Simulation summary

Compound  Space group  Theory  Result
Ca4Pd4ZnAg  C2/m, No. 12  DFT-r2SCAN  heat of formation -0.7 eV atom⁻¹
Cs4K3RbTe4  P-43m, No. 215  DFT-PBEsol  ⟨ε∞⟩ 3.607; long-wavelength index of refraction (isotropic average) 1.899; optical anisotropy Δn (ne − no) 0.000
yttrium niobate  Cmcm, No. 63  r²SCAN+D3(BJ)  lowest optical phonon frequency at Γ (imaginary shown as negative) 103.5 cm⁻¹; ⟨ε∞⟩ 3.465; long-wavelength index of refraction (isotropic average) 1.861
PtAuIn  Imma, No. 74  DFT-PBEsol  electronic density of states near the Fermi level (within about 0.2 eV) 0.218 states/eV per atom; shear modulus (VRH average) 49.82 GPa; Young's modulus (Voigt–Reuss–Hill average) 132.3 GPa; Poisson's ratio (Hill) 0.328; longitudinal wave velocity of the polycrystalline aggregate 3.781 km s⁻¹; polycrystalline transverse sound velocity 1.914 km s⁻¹